DFT results

Li3Bi (space group Immm)
functional: r2SCAN
cell length a: 4.743 Å
lattice parameter b: 4.746 Å
cell length c: 6.685 Å
density: 5.071 g/cc
mean nearest-neighbour distance: 2.901 Å
mean Bi–neighbor distance (8 nearest neighbors): 2.902 Å
experimental value: Li3Bi (cubic, Fm-3m): density = 4.98 g/cm³